{"formula": "monoclinic hafnium(IV) oxide", "sg": "No. 14", "case": "(N_O–Si_Hf) defect complex, charge 0, spin 1/2, on the O site with 4 Hf at a mean 2.20 Å, about C1 symmetry, nucleus: O with 3 Hf at 2.04 to 2.12 Å, 3.16 Å from the atom with the most spin", "xc": "HSE06 hybrid DFT", "remark": "this charge is never the stable one", "¹⁷O principal hyperfine coupling constant (smallest in magnitude) [MHz]": -0.54, "oxygen-17 hyperfine interaction tensor eigenvalue with the middle absolute value [MHz]": -0.59, "¹⁷O principal hyperfine coupling constant (largest in magnitude) [MHz]": -7.50, "core correction A1c to the ¹⁷O Fermi-contact hyperfine coupling [MHz]": 1.72}
{"formula": "monoclinic ZrO2", "sg": "P21/c", "case": "interstitial C, charge +3, spin 1/2, about C1 symmetry, nucleus: O with 4 Zr at 2.10 to 2.32 Å, 2.48 Å from the atom with the most spin", "xc": "HSE06 hybrid DFT", "remark": "this charge is never the stable one", "¹⁷O principal hyperfine coupling constant (smallest in magnitude) [MHz]": -13.2, "oxygen-17 hyperfine interaction tensor eigenvalue with the middle absolute value [MHz]": -13.2, "¹⁷O principal hyperfine coupling constant (largest in magnitude) [MHz]": -30.6, "core correction A1c to the ¹⁷O Fermi-contact hyperfine coupling [MHz]": 4.22}
{"formula": "β-gallium sesquioxide", "sg": "No. 12", "case": "(Ge_Ga–V_Ga) defect complex, charge -1, spin 1/2, on the Ga site with 4 O at a mean 1.84 Å and the Ga site with 4 O at a mean 1.84 Å, about Cs symmetry, nucleus: O with 3 Ga at 2.01 to 2.07 Å, with the most spin", "xc": "HSE06 hybrid DFT", "remark": "this charge is never the stable one", "¹⁷O principal hyperfine coupling constant (smallest in magnitude) [MHz]": 77.5, "oxygen-17 hyperfine interaction tensor eigenvalue with the middle absolute value [MHz]": 78.0, "¹⁷O principal hyperfine coupling constant (largest in magnitude) [MHz]": -306, "core correction A1c to the ¹⁷O Fermi-contact hyperfine coupling [MHz]": 110}
{"formula": "alpha-quartz silicon(IV) oxide", "case": "(C_O–Cu_i) defect complex, charge +1, spin 1, about C1 symmetry, nucleus: O with 2 Si at 1.60 to 1.62 Å, 2.84 Å from the atom with the most spin", "xc": "HSE06 hybrid DFT", "remark": "the ground state is unsure", "¹⁷O principal hyperfine coupling constant (smallest in magnitude) [MHz]": -0.64, "oxygen-17 hyperfine interaction tensor eigenvalue with the middle absolute value [MHz]": -1.35, "¹⁷O principal hyperfine coupling constant (largest in magnitude) [MHz]": -7.65, "core correction A1c to the ¹⁷O Fermi-contact hyperfine coupling [MHz]": 1.92}
{"formula": "α-aluminum(III) oxide", "sg": "No. 167", "case": "(Cl_O–H_i) defect complex, charge +1, spin 1/2, about C1 symmetry, nucleus: O with 4 Al at 1.78 to 1.97 Å, 2.09 Å from the atom with the most spin", "xc": "HSE06 hybrid DFT", "remark": "this charge is never the stable one", "¹⁷O principal hyperfine coupling constant (smallest in magnitude) [MHz]": -21.9, "oxygen-17 hyperfine interaction tensor eigenvalue with the middle absolute value [MHz]": -22.0, "¹⁷O principal hyperfine coupling constant (largest in magnitude) [MHz]": -50.1, "core correction A1c to the ¹⁷O Fermi-contact hyperfine coupling [MHz]": 7.03}
{"formula": "hafnium zirconate", "sg": "No. 7", "case": "O_i, polar orthorhombic phase, Hf and Zr in alternate (001) planes, charge +1, spin 1/2, about C1 symmetry, nucleus: O with 2 Zr at 2.13 to 2.32 Å and 2 Hf at 2.15 to 2.23 Å, 2.57 Å from the atom with the most spin", "xc": "HSE06 hybrid DFT", "remark": "this charge is never the stable one", "¹⁷O principal hyperfine coupling constant (smallest in magnitude) [MHz]": -0.89, "oxygen-17 hyperfine interaction tensor eigenvalue with the middle absolute value [MHz]": -1.05, "¹⁷O principal hyperfine coupling constant (largest in magnitude) [MHz]": -8.85, "core correction A1c to the ¹⁷O Fermi-contact hyperfine coupling [MHz]": 1.89}
{"formula": "zircon-type hafnium(IV) silicate", "case": "P_Si, charge 0, spin 1/2, about C2 symmetry, nucleus: O with 1 Si at 1.63 Å and 2 Hf at 2.12 to 2.26 Å, 3.31 Å from the atom with the most spin, mean of 2 alike", "xc": "HSE06 hybrid DFT", "remark": "this charge is never the stable one", "¹⁷O principal hyperfine coupling constant (smallest in magnitude) [MHz]": -5.68, "oxygen-17 hyperfine interaction tensor eigenvalue with the middle absolute value [MHz]": -5.80, "¹⁷O principal hyperfine coupling constant (largest in magnitude) [MHz]": -8.65, "core correction A1c to the ¹⁷O Fermi-contact hyperfine coupling [MHz]": 0.43}
{"formula": "anatase titanium(IV) oxide", "case": "Fe_Ti, charge 0, spin 2, about D2d symmetry, nucleus: O with 1 Fe at 1.83 Å and 2 Ti at 2.01 Å, 1.83 Å from the atom with the most spin, mean of 2 alike", "xc": "HSE06 hybrid DFT", "¹⁷O principal hyperfine coupling constant (smallest in magnitude) [MHz]": -5.35, "oxygen-17 hyperfine interaction tensor eigenvalue with the middle absolute value [MHz]": 5.98, "¹⁷O principal hyperfine coupling constant (largest in magnitude) [MHz]": -15.0, "core correction A1c to the ¹⁷O Fermi-contact hyperfine coupling [MHz]": -0.05}
{"formula": "A-lanthanum sesquioxide", "case": "V_La, charge 0, spin 1/2, about C1 symmetry, nucleus: O with 1 O at 1.33 Å and 2 La at 2.63 to 2.84 Å, part of the defect and with the most spin", "xc": "HSE06 hybrid DFT", "remark": "a lower, rearranged state exists; the state is in doubt", "¹⁷O principal hyperfine coupling constant (smallest in magnitude) [MHz]": 53.4, "oxygen-17 hyperfine interaction tensor eigenvalue with the middle absolute value [MHz]": 56.6, "¹⁷O principal hyperfine coupling constant (largest in magnitude) [MHz]": -238, "core correction A1c to the ¹⁷O Fermi-contact hyperfine coupling [MHz]": 81.3}
{"formula": "indium gallium zinc oxide", "sg": "No. 10", "case": "(Si_Ga–O_i) defect complex, Ga and Zn ordered in rows, charge 0, spin 1/2, about C1 symmetry, nucleus: O with 2 Ga at 1.86 to 2.10 Å and 2 Zn at 1.93 to 2.01 Å, 4.61 Å from the atom with the most spin", "xc": "HSE06 hybrid DFT", "remark": "this charge is never the stable one", "¹⁷O principal hyperfine coupling constant (smallest in magnitude) [MHz]": -4.06, "oxygen-17 hyperfine interaction tensor eigenvalue with the middle absolute value [MHz]": -4.08, "¹⁷O principal hyperfine coupling constant (largest in magnitude) [MHz]": -16.3, "core correction A1c to the ¹⁷O Fermi-contact hyperfine coupling [MHz]": 3.26}
{"formula": "rutile SnO2", "sg": "P42/mnm", "case": "Al on Sn's site next to a vacancy of O, charge +2, spin 1/2, about Cs symmetry, nucleus: O with 1 Al at 2.03 Å and 2 Sn at 2.24 to 2.26 Å, with the most spin", "xc": "HSE06 hybrid DFT", "¹⁷O principal hyperfine coupling constant (smallest in magnitude) [MHz]": 73.6, "oxygen-17 hyperfine interaction tensor eigenvalue with the middle absolute value [MHz]": 75.2, "¹⁷O principal hyperfine coupling constant (largest in magnitude) [MHz]": -311, "core correction A1c to the ¹⁷O Fermi-contact hyperfine coupling [MHz]": 112}
{"formula": "cubic yttrium sesquioxide", "case": "N_O, charge 0, spin 1/2, about C1 symmetry, nucleus: O with 4 Y at 2.25 to 2.34 Å, 2.95 Å from the atom with the most spin", "xc": "HSE06 hybrid DFT", "¹⁷O principal hyperfine coupling constant (smallest in magnitude) [MHz]": -0.30, "oxygen-17 hyperfine interaction tensor eigenvalue with the middle absolute value [MHz]": -0.41, "¹⁷O principal hyperfine coupling constant (largest in magnitude) [MHz]": -9.23, "core correction A1c to the ¹⁷O Fermi-contact hyperfine coupling [MHz]": 2.24}
{"formula": "zinc monoxide", "case": "Se_O, charge +1, spin 1/2, about C1 symmetry, nucleus: O with 4 Zn at 1.92 to 2.00 Å, 3.25 Å from the atom with the most spin", "xc": "HSE06 hybrid DFT", "¹⁷O principal hyperfine coupling constant (smallest in magnitude) [MHz]": 0.16, "oxygen-17 hyperfine interaction tensor eigenvalue with the middle absolute value [MHz]": 0.26, "¹⁷O principal hyperfine coupling constant (largest in magnitude) [MHz]": -26.9, "core correction A1c to the ¹⁷O Fermi-contact hyperfine coupling [MHz]": 7.74}
{"formula": "bixbyite diindium trioxide", "sg": "No. 206", "case": "Ni_In, charge -1, spin 1, on the In site with 6 O at a mean 2.18 Å, about S6 symmetry, nucleus: O with 4 In at 2.13 to 2.23 Å, 4.55 Å from the atom with the most spin, mean of 6 alike", "xc": "HSE06 hybrid DFT", "¹⁷O principal hyperfine coupling constant (smallest in magnitude) [MHz]": -0.23, "oxygen-17 hyperfine interaction tensor eigenvalue with the middle absolute value [MHz]": -0.34, "¹⁷O principal hyperfine coupling constant (largest in magnitude) [MHz]": -0.87, "core correction A1c to the ¹⁷O Fermi-contact hyperfine coupling [MHz]": 0.10}
{"formula": "alpha-quartz GeO2", "sg": "P3121", "case": "vacancy of O next to a vacancy of O, charge -1, spin 1/2, about C2 symmetry, nucleus: O with 2 Ge at 1.72 to 1.82 Å, 3.78 Å from the atom with the most spin, mean of 2 alike", "xc": "HSE06 hybrid DFT", "¹⁷O principal hyperfine coupling constant (smallest in magnitude) [MHz]": -31.4, "oxygen-17 hyperfine interaction tensor eigenvalue with the middle absolute value [MHz]": -31.6, "¹⁷O principal hyperfine coupling constant (largest in magnitude) [MHz]": -43.2, "core correction A1c to the ¹⁷O Fermi-contact hyperfine coupling [MHz]": 2.35}
{"formula": "Si2N2O", "sg": "Cmc21", "case": "B on Si's site, charge +1, spin 1, about C1 symmetry, nucleus: O with 2 Si at 1.61 to 1.65 Å, 2.68 Å from the atom with the most spin", "xc": "HSE06 hybrid DFT", "¹⁷O principal hyperfine coupling constant (smallest in magnitude) [MHz]": -3.77, "oxygen-17 hyperfine interaction tensor eigenvalue with the middle absolute value [MHz]": -4.08, "¹⁷O principal hyperfine coupling constant (largest in magnitude) [MHz]": -10.6, "core correction A1c to the ¹⁷O Fermi-contact hyperfine coupling [MHz]": 1.72}
{"formula": "elemental silicon", "case": "(V_Si–O_i) defect complex, charge +1, spin 1/2, about C2v symmetry, nucleus: O with 2 Si at 1.71 Å, part of the defect, 3.23 Å from the atom with the most spin", "xc": "HSE06 hybrid DFT", "¹⁷O principal hyperfine coupling constant (smallest in magnitude) [MHz]": -70.3, "oxygen-17 hyperfine interaction tensor eigenvalue with the middle absolute value [MHz]": -72.0, "¹⁷O principal hyperfine coupling constant (largest in magnitude) [MHz]": -76.5, "core correction A1c to the ¹⁷O Fermi-contact hyperfine coupling [MHz]": 0.50}